DFT results

Compound & Space group & Method & Work function φ [eV] \\
\hline
AcIr₂In₂(110) surface & I4/mmm & r2SCAN+rVV10 & 3.9 \\
MoCo₃(11-22) surface & P-6m2 & DFT-r2SCAN & 4.2 \\
Nb₄V₂Si₅(211) surface & Ibam & DFT-r2SCAN & 4.0 \\
Ti₃V₂Ge₃(11-22) surface & P6₃/mcm & DFT-r2SCAN & 4.2 \\